First-principles data

crystal & method & remark & reactant Pb-F distance to the leaving group [Å] & total Wiberg-Mayer bond order to the leaving ligand & relaxed force constant (1/compliance constant) of the scissile bond [N/m] & net Bader charge on the leaving group in the reactant [e] & unrelaxed electronic dissociation energy [kJ mol⁻¹] \\
\hline
the gas-phase reaction PbF → Pb + F & PBE0-D3(BJ) & spin-orbit coupling is treated only roughly & 2.052 & 0.69 & 276 & -0.72 & 443 \\